We ran DFT (r2SCAN) on orthorhombic PdNiTe (Pnma) (axes b < c < a) and found that its unit-cell edge length a is 8.368 Å, its unit cell dimension b is 3.801 Å and its length of lattice vector c is 6.273 Å.